Calculated properties

Task: estimate the r²SCAN-L result for Bi substituting for Si in FeSi [Pm-3m] (1 in 16) (remark: doubtful: it includes the strain energy of another functional's geometry).
Answer: substitution energy 5.86 eV